First-principles data

## a shorted capacitor of wurtzite Al0.67Sc0.33N (0001) between Ti-ended TiN(111) electrodes, 10 cation planes thick, ordered alloy with zigzag chains of the rarer cation, rock-salt TiN strained to fit the film, abrupt single-domain model
PBEsol on r2SCAN+rVV10 geometries results
remark: the same calculation in r2SCAN+rVV10 missed its lab check; the electrode is strained by up to 5.6%; includes any change in the interface's bonding
ferroelectric modulation of the electron barrier height (polarisation away from minus towards the electrode): -0.97 eV

## P4mm BaTiO3(001) ferroelectric capacitor with RuO2-terminated SrRuO3(001) top and bottom electrodes in short circuit, 17 cation planes thick, ending in BaO, cubic perovskite SrRuO3 strained to fit the film, abrupt single-domain model, with Ca in place of all the outermost cations at its top interface, at the top electrode
RPBE on r2SCAN+rVV10 geometries results
remark: the same calculation in r2SCAN+rVV10 missed its lab check; sensitive to spin; a band edge may be pinned at the Fermi level; a band edge is near the Fermi level in r2SCAN+rVV10, so carriers may spill into the film; includes any change in the interface's bonding
ferroelectric modulation of the electron barrier height (polarisation away from minus towards the electrode): 0.66 eV

## a shorted capacitor of polar (Pca21) Hf0.5Zr0.5O2 (001) between W(110) electrodes, 8 cation planes thick, ordered alloy, bcc W strained to fit the film, abrupt single-domain model, polarization counted from cubic fluorite, with 1/2 O removed for each outermost cation at its top interface, at the top electrode
r2SCAN+rVV10 results
remark: this method missed its lab check; includes any change in the interface's bonding
ferroelectric modulation of the electron barrier height (polarisation away from minus towards the electrode): 0.56 eV
change in electron barrier height on polarisation reversal (away from the electrode minus towards it, rescaled to a thick film): 0.56 eV
effective screening length λ: 0.045 Å

## ferroelectric t-PbTiO3(001) (P4mm) between (001)-oriented platinum plates with no voltage across them, 13 cation planes thick, ending in PbO, fcc Pt strained to fit the film, abrupt single-domain model
r2SCAN+rVV10 results
remark: this method missed its lab check; includes any change in the interface's bonding
ferroelectric modulation of the electron barrier height (polarisation away from minus towards the electrode): 0.35 eV
change in electron barrier height on polarisation reversal (away from the electrode minus towards it, rescaled to a thick film): 0.36 eV
effective screening length λ: 0.018 Å

## short-circuited Ru(0001)/Pca2_1-Hf0.5Zr0.5O2(111)/Ru(0001) heterostructure, 10 cation planes thick, ordered alloy, hcp Ru strained to fit the film, abrupt single-domain model, polarization counted from cubic fluorite
TASK on r2SCAN+rVV10 geometries results
remark: the same calculation in r2SCAN+rVV10 missed its lab check; includes any change in the interface's bonding
ferroelectric modulation of the electron barrier height (polarisation away from minus towards the electrode): -0.25 eV